| crystal | symmetry | method | result |
|---|---|---|---|
| LaYRh2 | P4/mmm | r2SCAN | interband imaginary permittivity ε″ at 0.5 eV 76; interband imaginary permittivity ε″ at 0.75 eV 48; interband imaginary permittivity ε″ at 1 eV 33; interband imaginary permittivity ε″ at 1.25 eV 24; interband imaginary permittivity ε″ at 1.5 eV 20; interband imaginary permittivity ε″ at 2 eV 13 |
| trigonal CaAgAu₂Zn₂ | P-3m1 | r2SCAN | interband imaginary permittivity ε″ at 0.5 eV 79; interband imaginary permittivity ε″ at 0.75 eV 58; interband imaginary permittivity ε″ at 1 eV 34; interband imaginary permittivity ε″ at 1.25 eV 23; interband imaginary permittivity ε″ at 1.5 eV 13; interband imaginary permittivity ε″ at 2 eV 12 |
| tetragonal SrLaB₁₂ | P4/mmm | r2SCAN | interband imaginary permittivity ε″ at 0.5 eV 13; interband imaginary permittivity ε″ at 0.75 eV 7.6; interband imaginary permittivity ε″ at 1 eV 2.0; interband imaginary permittivity ε″ at 1.25 eV 0.83; interband imaginary permittivity ε″ at 1.5 eV 0.42; interband imaginary permittivity ε″ at 2 eV 0.57 |
| tetragonal KIrP | P4/nmm | r²SCAN+rVV10 | interband imaginary permittivity ε″ at 3 eV 8.9; interband imaginary permittivity ε″ at 5 eV 3.5 |
| Na2Ba3Pd | Cmmm | r2SCAN | interband imaginary permittivity ε″ at 3 eV 3.3; interband imaginary permittivity ε″ at 5 eV 1.6 |
| cubic Ag₇Ge | Fm-3m | r2SCAN | interband imaginary permittivity ε″ at 0.5 eV 72; interband imaginary permittivity ε″ at 0.75 eV 79; interband imaginary permittivity ε″ at 1 eV 50; interband imaginary permittivity ε″ at 1.25 eV 29; interband imaginary permittivity ε″ at 1.5 eV 20; interband imaginary permittivity ε″ at 2 eV 8.5 |
| monoclinic MgRh₂Ge₂ | P2₁/m | r2SCAN | interband imaginary permittivity ε″ at 3 eV 13; interband imaginary permittivity ε″ at 5 eV 9.7 |
| tetragonal AgGa₂Sn₂ | P4/mbm | r2SCAN | interband imaginary permittivity ε″ at 0.5 eV 156; interband imaginary permittivity ε″ at 0.75 eV 126; interband imaginary permittivity ε″ at 1 eV 76; interband imaginary permittivity ε″ at 1.25 eV 52; interband imaginary permittivity ε″ at 1.5 eV 38; interband imaginary permittivity ε″ at 2 eV 26 |
| hexagonal NiCuAl | P6₃/mmc | r2SCAN | interband imaginary permittivity ε″ at 0.5 eV 26; interband imaginary permittivity ε″ at 0.75 eV 16; interband imaginary permittivity ε″ at 1 eV 10; interband imaginary permittivity ε″ at 1.25 eV 6.1; interband imaginary permittivity ε″ at 1.5 eV 7.8; interband imaginary permittivity ε″ at 2 eV 8.3 |
| Y5Mo2C7 | Cmmm | r2SCAN | interband imaginary permittivity ε″ at 0.5 eV 22; interband imaginary permittivity ε″ at 0.75 eV 15; interband imaginary permittivity ε″ at 1 eV 19; interband imaginary permittivity ε″ at 1.25 eV 16; interband imaginary permittivity ε″ at 1.5 eV 13; interband imaginary permittivity ε″ at 2 eV 13 |
| TaPtTe5 | Cmcm | r²SCAN+rVV10 | interband imaginary permittivity ε″ at 3 eV 11; interband imaginary permittivity ε″ at 5 eV 8.9 |
| monoclinic Y₅BiS₄ | C2/m | r2SCAN | interband imaginary permittivity ε″ at 0.5 eV 54; interband imaginary permittivity ε″ at 0.75 eV 41; interband imaginary permittivity ε″ at 1 eV 17; interband imaginary permittivity ε″ at 1.25 eV 9.2; interband imaginary permittivity ε″ at 1.5 eV 5.7; interband imaginary permittivity ε″ at 2 eV 3.9 |
| orthorhombic HfNb₅Mo₆ | Immm | r2SCAN | interband imaginary permittivity ε″ at 3 eV 21; interband imaginary permittivity ε″ at 5 eV 18 |
| orthorhombic Pa₄OsRh₃ | Pmm2 | r2SCAN | interband imaginary permittivity ε″ at 0.5 eV 61; interband imaginary permittivity ε″ at 0.75 eV 43; interband imaginary permittivity ε″ at 1 eV 33; interband imaginary permittivity ε″ at 1.25 eV 27; interband imaginary permittivity ε″ at 1.5 eV 26; interband imaginary permittivity ε″ at 2 eV 24 |
| TiNiSi-type ScRuSi | - | r2SCAN | interband imaginary permittivity ε″ at 0.5 eV 47; interband imaginary permittivity ε″ at 0.75 eV 28; interband imaginary permittivity ε″ at 1 eV 22; interband imaginary permittivity ε″ at 1.25 eV 25; interband imaginary permittivity ε″ at 1.5 eV 18; interband imaginary permittivity ε″ at 2 eV 19 |
| tetragonal CsIr₂Sb₂ | I4/mmm | r²SCAN+rVV10 | interband imaginary permittivity ε″ at 3 eV 6.3; interband imaginary permittivity ε″ at 5 eV 5.5 |
| Y5As4Te | Immm | r²SCAN+rVV10 | interband imaginary permittivity ε″ at 0.5 eV 9.3; interband imaginary permittivity ε″ at 0.75 eV 2.1; interband imaginary permittivity ε″ at 1 eV 0.98; interband imaginary permittivity ε″ at 1.25 eV 0.65; interband imaginary permittivity ε″ at 1.5 eV 1.5; interband imaginary permittivity ε″ at 2 eV 6.4 |
| orthorhombic LaIr₂AlB | Cmcm | r2SCAN | interband imaginary permittivity ε″ at 3 eV 13; interband imaginary permittivity ε″ at 5 eV 8.7 |
| tetragonal Sc₅Mg₂Rh₂Pt | P4/mbm | r2SCAN | interband imaginary permittivity ε″ at 0.5 eV 71; interband imaginary permittivity ε″ at 0.75 eV 44; interband imaginary permittivity ε″ at 1 eV 36; interband imaginary permittivity ε″ at 1.25 eV 32; interband imaginary permittivity ε″ at 1.5 eV 23; interband imaginary permittivity ε″ at 2 eV 15 |
| orthorhombic HfCrB₂ | Amm2 | r2SCAN | interband imaginary permittivity ε″ at 0.5 eV 34; interband imaginary permittivity ε″ at 0.75 eV 61; interband imaginary permittivity ε″ at 1 eV 47; interband imaginary permittivity ε″ at 1.25 eV 41; interband imaginary permittivity ε″ at 1.5 eV 36; interband imaginary permittivity ε″ at 2 eV 22 |
| orthorhombic ZrNbW₁₄ | Cmmm | r2SCAN | interband imaginary permittivity ε″ at 0.5 eV 36; interband imaginary permittivity ε″ at 0.75 eV 34; interband imaginary permittivity ε″ at 1 eV 35; interband imaginary permittivity ε″ at 1.25 eV 34; interband imaginary permittivity ε″ at 1.5 eV 33; interband imaginary permittivity ε″ at 2 eV 24 |
| tetragonal Ta₂RuPt | I4/mmm | r2SCAN | interband imaginary permittivity ε″ at 0.5 eV 88; interband imaginary permittivity ε″ at 0.75 eV 52; interband imaginary permittivity ε″ at 1 eV 27; interband imaginary permittivity ε″ at 1.25 eV 15; interband imaginary permittivity ε″ at 1.5 eV 14; interband imaginary permittivity ε″ at 2 eV 22 |
| cubic Nb₃Zn₃C | Fd-3m | r2SCAN | interband imaginary permittivity ε″ at 0.5 eV 79; interband imaginary permittivity ε″ at 0.75 eV 49; interband imaginary permittivity ε″ at 1 eV 44; interband imaginary permittivity ε″ at 1.25 eV 27; interband imaginary permittivity ε″ at 1.5 eV 26; interband imaginary permittivity ε″ at 2 eV 23 |
| La5Sn2OSe | P4/mmm | r²SCAN+rVV10 | interband imaginary permittivity ε″ at 3 eV 9.2; interband imaginary permittivity ε″ at 5 eV 8.9 |
| trigonal InSb₄Te₇ | P-3m1 | r²SCAN+rVV10 | interband imaginary permittivity ε″ at 3 eV 17; interband imaginary permittivity ε″ at 5 eV 2.7 |
| tetragonal BaNi₅InP₂ | P4/mmm | r2SCAN | interband imaginary permittivity ε″ at 0.5 eV 42; interband imaginary permittivity ε″ at 0.75 eV 25; interband imaginary permittivity ε″ at 1 eV 23; interband imaginary permittivity ε″ at 1.25 eV 16; interband imaginary permittivity ε″ at 1.5 eV 14; interband imaginary permittivity ε″ at 2 eV 13 |
| orthorhombic MgPdZn | Imma | r2SCAN | interband imaginary permittivity ε″ at 0.5 eV 81; interband imaginary permittivity ε″ at 0.75 eV 46; interband imaginary permittivity ε″ at 1 eV 29; interband imaginary permittivity ε″ at 1.25 eV 22; interband imaginary permittivity ε″ at 1.5 eV 14; interband imaginary permittivity ε″ at 2 eV 11 |
| monoclinic Ba₃Pd₂Bi₄ | C2/m | r²SCAN+rVV10 | interband imaginary permittivity ε″ at 0.5 eV 15; interband imaginary permittivity ε″ at 0.75 eV 11; interband imaginary permittivity ε″ at 1 eV 14; interband imaginary permittivity ε″ at 1.25 eV 16; interband imaginary permittivity ε″ at 1.5 eV 19; interband imaginary permittivity ε″ at 2 eV 17 |
| tetragonal YNi₄Ga₈ | I4/mmm | r2SCAN | interband imaginary permittivity ε″ at 0.5 eV 59; interband imaginary permittivity ε″ at 0.75 eV 37; interband imaginary permittivity ε″ at 1 eV 43; interband imaginary permittivity ε″ at 1.25 eV 29; interband imaginary permittivity ε″ at 1.5 eV 23; interband imaginary permittivity ε″ at 2 eV 19 |
| hexagonal LaZrAu₂Ga₂ | P-6m2 | r2SCAN | interband imaginary permittivity ε″ at 3 eV 14; interband imaginary permittivity ε″ at 5 eV 9.8 |
| tetragonal SrRu₄P₃ | P4/mmm | r2SCAN | interband imaginary permittivity ε″ at 0.5 eV 47; interband imaginary permittivity ε″ at 0.75 eV 36; interband imaginary permittivity ε″ at 1 eV 29; interband imaginary permittivity ε″ at 1.25 eV 17; interband imaginary permittivity ε″ at 1.5 eV 16; interband imaginary permittivity ε″ at 2 eV 13 |
| tetragonal UAsS | P4/nmm | r2SCAN | interband imaginary permittivity ε″ at 3 eV 8.1; interband imaginary permittivity ε″ at 5 eV 9.9 |